Within HSE06 on r²SCAN geometries, a Zn atom (bonded to 4 O; 3.59 Å from the defect) at an O vacancy (charge 0; the missing O was bonded to 2 In and 2 Zn; nearest metals In at 1.7 Å, Zn at 1.9 Å, Zn at 2.1 Å, In at 2.9 Å and Zn at 3.2 Å) in amorphous In-Zn mixed oxide with a molar In-to-Zn ratio of 1:5 (remark: such values missed their lab check; a learned potential made the glass; it may ionize in a larger cell; the sign means little, as η is near 1) is found to have a ⁶⁷Zn C_Q of -8.6 MHz.